First-principles data

ordered Hf0.5Zr0.5O2 [No. 115] | GW (G0W0@LDA) | calculated VBM–CBM gap: 6.07 eV
Ba1 Li1 P1 [No. 189], +1.6% biaxial strain parallel to (0001) | HSE06 hybrid DFT | calculated VBM–CBM gap: 1.37 eV
In2Ga4ScAlSe12 [P1], +1.5% biaxial strain in the (010) plane | PBEsol0 | calculated VBM–CBM gap: 1.87 eV
cinnabar-type mercuric selenide | LDA (VWN) | calculated VBM–CBM gap: 0.51 eV; vs measured: HgSe (F-43m): band gap 0.0 eV (zero-gap material)
Pd1 Pt1 Si2 [No. 26], +2.4% biaxial strain parallel to (010) | r2SCAN meta-GGA | calculated VBM–CBM gap: 0.00 eV
Mg1 O6 Si2 Zn1 [No. 146], uniaxial strain ∥ [11-20]: -1.2% | HSE06 hybrid DFT | calculated VBM–CBM gap: 6.71 eV
silicon dioxide (SiO2) [No. 60], in the GeO2 lattice | DFT (PBEsol) | calculated VBM–CBM gap: 2.80 eV; vs measured: unstrained SiO2 (amorphous, fused silica): band gap 9.0 eV (298 K)
Ge1 Hg1 Ir4 Mn2 [No. 166] | DFT (PBEsol) | calculated VBM–CBM gap: 0.00 eV
Cs2NaCuO2 [C2/m] | HSE06 hybrid DFT | calculated VBM–CBM gap: 2.44 eV
Au1 In2 Sb3 [No. 164], in the In2GaSb3 lattice | DFT (PBE) | calculated VBM–CBM gap: 0.00 eV
Ge3N4 [P31c], -1% biaxial strain in the (0001) plane | HSE06@PBE | calculated VBM–CBM gap: 3.95 eV
As2 Ge2 Te5 [No. 164], +2% biaxial strain in (0001), no Poisson relaxation | HSE06@PBE | calculated VBM–CBM gap: 0.52 eV
Al3 Co1 Cu1 Ni1 [No. 38], +3% shear deformation between [100] and [001] | r2SCAN meta-GGA | calculated VBM–CBM gap: 0.00 eV
Ag5 Bi1 Cl2 S4 [No. 38] | HSEsol | calculated VBM–CBM gap: 0.56 eV
ordered Ge0.5Sn0.5S2 [No. 82] | PBE0@PBE | calculated VBM–CBM gap: 3.77 eV
CdSnO3 [R32] | HSE06@PBE | calculated VBM–CBM gap: 2.04 eV; vs measured: CdSnO3 (perovskite): band gap 3.0 eV
W4FeNiB4 [C2/m] | DFT-LDA | calculated VBM–CBM gap: 0.00 eV
In1 O3 Sc1 [No. 161] | HSE03 | calculated VBM–CBM gap: 4.14 eV
antimony sulfide (Sb2S3) [No. 166], +1.2% biaxial strain parallel to (0001) | HSE06 hybrid DFT | calculated VBM–CBM gap: 0.53 eV; vs measured: unstrained Sb2S3 (Pnma): band gap 1.7 eV (0 K)
C4 Ti1 V1 Zr2 [No. 47] | DFT (PBE) | calculated VBM–CBM gap: 0.00 eV
Cu1 Ni1 Rh1 [No. 42] | DFT (PBE) | calculated VBM–CBM gap: 0.00 eV
beta-sodium disulfide, -0.5% biaxial strain parallel to (0001) | HSE06@PBE | calculated VBM–CBM gap: 2.34 eV
thorium titanate (ThTi2O6) [No. 15], uniaxial strain ∥ [010]: +0.5% | r2SCAN meta-GGA | calculated VBM–CBM gap: 3.67 eV
N2 Ru1 Zr1 [No. 166] | DFT (PBE) | calculated VBM–CBM gap: 0.41 eV
Ba3Al3SiGe2 [R32], +4.5% biaxial strain in the (0001) plane | DFT (PBE) | calculated VBM–CBM gap: 0.00 eV
SrAl2ZrO6 [Imm2], at 6 GPa | PBE0@PBE | calculated VBM–CBM gap: 6.18 eV
Ge1 Si3 Sn2 [No. 44], +1.5% biaxial strain parallel to (001) | GLLB-SC | calculated VBM–CBM gap: 0.36 eV
Ge1 O8 Si2 Zr1 [No. 10], +2% biaxial strain in (100), no Poisson relaxation | DFT (PBEsol) | calculated VBM–CBM gap: 1.38 eV
O6 Sn1 Sr1 Zr2 [No. 123] | vdW-DF-cx | calculated VBM–CBM gap: 2.86 eV
Ba2 O9 Sr1 Ti3 [No. 25], uniaxial strain ∥ [010]: +1% | PBE0 | calculated VBM–CBM gap: 4.01 eV
ordered WS1.5Te0.5 [No. 164] | PBE+D3(BJ) | calculated VBM–CBM gap: 0.30 eV
O5 Pb2 Te1 [No. 15] | DFT (PBE) | calculated VBM–CBM gap: 1.93 eV